Calculations on Co4Rh2Ir (Imm2, #44) with MACE-MPA-0 (machine-learned potential) yield an energy of mixing ΔE_mix (reference states: Ir3Co4 and Rh3Co4, both in space group Imm2) of -2.748 meV per atom.